DFT results

Task: estimate the DFT (r2SCAN) result for Ni2Pt3Cu4 [C2/m].
Answer: electrons per atom (filled shells, Ni 3d) 8.8, band centre from the Fermi level (filled shells, Ni 3d) -1.93 eV, electrons per atom (filled shells, Pt 5d) 9.2, band centre from the Fermi level (filled shells, Pt 5d) -3.38 eV, electrons per atom (filled shells, Cu 3d) 9.8 and band centre from the Fermi level (filled shells, Cu 3d) -2.57 eV

Task: estimate the DFT (r2SCAN) result for LaMgAg2In2 [P-3m1].
Answer: electrons per atom (filled shells, La 5d) 2.2, band centre from the Fermi level (filled shells, La 5d) -1.68 eV, electrons per atom (filled shells, La 4f) 0.1, band centre from the Fermi level (filled shells, La 4f) -1.22 eV, electrons per atom (filled shells, Ag 4d) 9.8 and band centre from the Fermi level (filled shells, Ag 4d) -5.12 eV

Task: estimate the DFT (r2SCAN) result for Ac(CN2)Br [P21/m].
Answer: electrons per atom (filled shells, N 2p) 3.8, band centre from the valence band top (filled shells, N 2p) -2.73 eV, electrons per atom (filled shells, Br 4p) 5.3 and band centre from the valence band top (filled shells, Br 4p) -1.90 eV

Task: estimate the DFT (r2SCAN) result for FrLa(SeO4)2 [P-3].
Answer: electrons per atom (filled shells, La 5d) 1.1, band centre from the valence band top (filled shells, La 5d) -2.98 eV, electrons per atom (filled shells, La 4f) 0.2, band centre from the valence band top (filled shells, La 4f) -1.76 eV, electrons per atom (filled shells, Se 4p) 1.4 and band centre from the valence band top (filled shells, Se 4p) -4.90 eV